Computed values

alpha-aluminum(III) oxide, Ga_Al–Mg_Al complex, charge 0, spin 1/2, about C1 symmetry, nucleus: Ga with 5 O at 1.84 to 2.08 Å, part of the defect, 2.33 Å from the atom with the most spin by DFT-HSE06 (remark: the isotropic part lacks core polarization) => smallest-magnitude principal value of the ⁶⁹Ga hyperfine tensor -61.1 MHz, gallium-69 hyperfine parameter along the principal axis of second-strongest coupling -66.8 MHz, ⁶⁹Ga principal hyperfine coupling constant (largest in magnitude) -67.1 MHz
hydrolysis of the Si–Ge bond in the SiGe cluster model Si(GeH3)(OH)2-GeH3 by H2O in aqueous solution, 1 further explicit water, in pure water, direct path with no adduct by ωB97M-V/C-PCM//B3LYP-D4 (remark: this method missed its lab check; the change with temperature is unreliable; ωB97M-V's barriers for Ge and SiGe are far above those from measured etch rates) => log10(k_Eyring/s⁻¹) per bond at 80 °C in pure water -2.1, log10(k_Eyring/s⁻¹) per bond at 160 °C in pure water -0.6
the reaction Ru(dmbd)(CO)3* → Ru(dmbd)(CO)2* + CO* on Ru(10-15) precovered with 5.9 O per nm², 1.69 nm² cell, dmbd: 2,3-dimethylbutadiene by RPBE//rev-vdW-DF2 (remark: the search may have missed a lower arrangement of the layer) => transition-state energy relative to the adsorbed reactant 0.11 eV, TS energy vs. gas-phase reactant -0.13 eV
hydroxylated (001) surface of anatase TiO2, bearing 4.7 terminal OH groups per square nanometre, reaction O-H* + ZrCl4 → O-ZrCl3* + HCl (first ligand exchange), 1.28 nm² cell by HSE06-D3(BJ)//r2SCAN+rVV10 (remark: r2SCAN+rVV10 missed its lab check on barriers) => energy barrier measured from the adsorbed state 0.76 eV, apparent activation energy (TS relative to the separated reactants) -0.78 eV, overall barrier height, largest energy difference between any state and a later, higher one, counting desorption 1.19 eV
GaN (gallium mononitride), Zn_Ga–F_i complex, charge -1, Cs symmetry by RPBE at r2SCAN's lattice => F–Zn bond length at the defect 1.990 angstrom
hydroxylated monoclinic ZrO2 (-111) facet with 4.5 μ-OH groups per nm², O atom (in C12H10Co2O6; bonded to C; one of 5 alike) of reacted dicobalt hexacarbonyl tert-butylacetylene (rearranged), coverage 0.75 per nm² by r2SCAN ΔSCF on r2SCAN+rVV10 geometries (remark: its lab check passed, but had no case like this; other products may be lower; less sure, as electrons probably drifted into a level that the hole pulls down) => O 1s core ionization energy (relative to the vacuum level of the surface with no adsorbate, calibrated using one experimental peak) 538.77 eV, O 1s binding energy shift relative to the substrate peak 4.11 eV, O 1s core-level shift from the substrate line (final-state part only) 0.74 eV
BAs (boron monoarsenide) (#216), under a constant hydrostatic pressure of 8 GPa, in shear on (111) along [11-2], other stresses relaxed, stress and strain counted from the hydrostatic state by DFT-r2SCAN => ε_⊥ (normal to the slip plane) at shear strain γ = 1.4% 0.0 %, ε_⊥ (normal to the slip plane) at shear strain γ = 3.5% 0.0 %, ε_⊥ (normal to the slip plane) at shear strain γ = 7% 0.1 %, ε_⊥ (normal to the slip plane) at shear strain γ = 10.5% 0.3 %, ε_⊥ (normal to the slip plane) at shear strain γ = 14% 0.5 %, ε_⊥ (normal to the slip plane) at shear strain γ = 17.5% 0.6 %
indium zinc oxide (amorphous, 5 In per 1 Zn), In atom (bonded to 5 O; to 6 O without the defect; 2.40 Å from the defect) at an O vacancy (charge 0; the missing O was bonded to 3 In and 1 Zn; nearest metals In at 2.1 Å, Zn at 2.1 Å, In at 2.1 Å, In at 2.4 Å and In at 3.8 Å) by HSE06 on r2SCAN geometries (remark: such values missed their lab check, which had only other elements; a learned potential made the glass; it may ionize in a larger cell) => C_Q(¹¹⁵In) 244 MHz